formula  space group  system  method  remark  result
amorphous oxide with a metal composition of In:Ga:Zn = 1:3:6  -  O atom (bonded to 3 Ga; 3.06 Å from the defect) at an O vacancy (charge +2; the missing O was bonded to 1 Ga and 3 Zn; nearest metals Ga at 2.0 Å, Zn at 2.1 Å, Zn at 2.7 Å, Zn at 2.8 Å and Ga at 3.4 Å)  r2SCAN  not checked against measurements; a learned potential made the glass; without the cell's charged background, about 0.2 eV higher per unit of positive charge; with the core hole its sign may differ  initial-state O 1s binding-energy shift (relative to its element's mean in the defect-free film) 0.43 eV; initial-state O 1s binding-energy shift (relative to the same atom without the defect) -0.08 eV
Si0.5Ge0.5(100)-(2×1), with one Cl on each dimer atom  -  surface Si atom (bonded to Cl, 2 Si and Ge; 3.4 Å below the adsorbate-free surface's top heavy atom) beside intact adsorbed RuO4, coverage 0.82 per nm²  PBEsol ΔSCF on r²SCAN+rVV10 geometries  its lab check passed, but had no case like this; one random arrangement of the alloy; at best metastable, as a reacted form is lower; a bond of the surface opens  core-level Si 2p3/2 binding energy (from the vacuum level of the adsorbate-free surface, calibrated to one measured line) 106.05 eV; core-level Si 2p3/2 binding-energy shift (relative to the substrate's own line) 0.69 eV
4-atom magnesium cluster supported on monolayer PtSe₂ in the 1T phase  -  lowest-energy structure found, unreacted with the surface  r²SCAN+rVV10  this method missed its lab check; rests on an intact structure that is metastable against reacting with the surface; the flat form isn't level  binding energy per atom against isolated adatoms (positive if bound) 0.22 eV; energy to detach one atom as an isolated adatom 0.58 eV; energy per atom relative to the bulk metal 0.61 eV; binding energy per atom against free atoms (positive if bound) 1.21 eV; energy to split into adsorbed clusters of 2 and 2 atoms 0.89 eV
an Al vacancy near the interface of Al2O3 on Al0.25Ga0.75N(0001)  -  0.8 Å into the Al0.25Ga0.75N from interface 1, the Ga face, (0001), of Al0.25Ga0.75N against Al2O3, at a site bonded to 3 N + 1 O, Fermi level at the VBM of Al0.25Ga0.75N, against fcc Al  r2SCAN  one site in one model; the defect moves or rebonds away from this site; includes a wider rearrangement of the stack; not converged with the cell's size; not checked against measurements  formation energy (charge +4) 6.03 eV; formation energy (charge +3) 5.68 eV
H stripping from AlH₃(N(CH₃)₃)* to AlH₂(N(CH₃)₃)* + H* on Ru(0001) precovered with 9.8 O per nm²  -  in-plane cell area 1.02 nm²  optB88-vdW//rev-vdW-DF2  the same calculation in rev-vdW-DF2 missed its lab check on clean surfaces' barriers; the layer rearranges into a higher form than its reference, and a lower one may exist; any barrier to entering the layer is left out  energy of the transition state relative to the gas-phase reactant -2.99 eV
2H-AlN  -  O-S pair (O_N–S_N), charge +1, spin 1/2, about C1 symmetry, nucleus: S with 4 Al at 2.21 to 2.28 Å, part of the defect, 2.28 Å from the atom with the most spin  HSE06  this charge is never the stable one; the isotropic part lacks core polarization  isotropic ³³S hyperfine coupling a -0.80 MHz; axial ³³S hyperfine coupling b (A∥ = a + 2b) 0.04 MHz
atomic H adsorbed on Ir(111) precovered with 5.8 N per nm²  -  1.03 nm² cell  rev-vdW-DF2  -  shortest bond from adsorbate H to surface Ir 1.60 Å
Al(N(CH3)2)3 adsorbed on Al/Cu-terminated θ-CuAl2(101)  -  -  r²SCAN+rVV10//rev-vdW-DF2  the same calculation in rev-vdW-DF2 missed its lab check on binding energies  harmonic free energy of adsorption at 10 Pa (200 °C) -1.21 eV; harmonic free energy of adsorption at 10 Pa (300 °C) -0.91 eV; harmonic free energy of adsorption at 10 Pa (400 °C) -0.61 eV
pristine (110) surface of rutile GeO₂  -  ordered monolayer of the amine C4H11N (R-NH2 → RNH2*, R = butyl)  BEEF-vdW on rev-vdW-DF2 geometries  not checked against measurements; sensitive to the slab's thickness; a small difference, which magnifies errors  reaction energy per added molecule (on going from 2.80 to 3.74 per nm², negative if favourable) -0.5 eV
dissociation of Al(C₂H₅)₃* into Al(C₂H₅)₂* and C₂H₅* on the Al/Rh-terminated RhAl(110) surface precovered with 15.8 Rh atoms per nm²  -  in-plane cell area 1.01 nm²  rev-vdW-DF2  this method missed its lab check on clean surfaces' barriers; an adsorbed state may be short-lived; it may split as it lands  activation barrier from the adsorbed reactant 0.09 eV
F-adsorbed W(100) (θ = 30.0 F/nm², initially adsorbate-free surface)  -  reaction HF(g) → F(surface) + 1/2 H2(g), surface area of 0.80 nm² per cell  r²SCAN+rVV10  this method missed its lab check; a rebuilt layer, which a real surface needn't reach; r2SCAN+rVV10's magnetism here may be an artefact  mean reaction energy (from zero up to this coverage) -1.02 eV
Si-Si bond breaking in SiF₂-Si by F⁻/NH₄⁺ in water, edge site, ten-atom Si cage with H termination, (100)-face cluster model  -  3 extra explicit H2O, [preassociated etchant] = 1 M, associative mechanism  r²SCAN-D4/SMD//B3LYP-D4  this method missed its lab check  Gibbs energy of the reactant complex relative to the separated reactants (25 °C) 15.7 kJ/mol; Gibbs energy of the first transition state relative to the separated reactants (Si-F forms, 25 °C) 20.4 kJ/mol; Gibbs energy of the first intermediate relative to the separated reactants (adduct, 25 °C) -5.3 kJ/mol; Gibbs energy of the second intermediate relative to the separated reactants (with the bond broken and a new group on the center, 25 °C) 40.0 kJ/mol; Gibbs energy of the third intermediate relative to the separated reactants (with the bond broken and a new group on the center, 25 °C) 30.2 kJ/mol; Gibbs energy of the fourth transition state relative to the separated reactants (H transfer, 25 °C) 26.5 kJ/mol
the reaction Rh(cod)(Cp)* + O* → Rh(cyclo[CCHCHCHCH])(cod)* + OH* on Rh(100)  -  cod: 1,5-cyclooctadiene  harmonic transition-state theory on optB88-vdW//rev-vdW-DF2  the same calculation in rev-vdW-DF2 missed its lab check on barriers  log10 of the forward rate constant in s⁻¹ (200 °C, per site at unit coverages) 4.3; log10 of the forward rate constant in s⁻¹ (300 °C, per site at unit coverages) 5.7; log10 of the forward rate constant in s⁻¹ (400 °C, per site at unit coverages) 6.7
Hf1 O4 Zr1  Pc, No. 7  Al-Y pair (Al_Zr–Y_Zr), polar orthorhombic phase, Hf and Zr in alternate (001) planes, charge -1, spin 1/2, about C1 symmetry, nucleus: Zr with 7 O at 2.06 to 2.25 Å, 3.6 Å from the atom with the most spin  DD-PBE0 on HSE06 geometries  this charge is never the stable one  quadrupole coupling eQVzz/h of ⁹¹Zr -16.5 MHz; net spin on the atom (in its Voronoi cell) -0.001 electrons
gaseous MoCl3(OiPr)  -  name: trichloro(isopropoxo)molybdenum  binary-encounter-Bethe (BEB) theory on G0W0 levels//ωB97X-D3(BJ)  not checked against measurements  peak total electron-impact ionization cross section 25.3 Å²; electron energy at the peak of the ionization cross section 73 eV
Mo_6 cluster on the clean IrO₂(110) surface  -  lowest-energy structure found, unreacted with the surface  PBEsol  the same calculation in r2SCAN+rVV10 missed its lab check; may include a change of the surface itself; a larger cell may hold a lower, longer shape; rests on an intact structure that is metastable against reacting with the surface; the thin slab distorts  binding energy per atom against isolated adatoms (positive if bound) 0.54 eV; energy to detach one atom as an isolated adatom 0.31 eV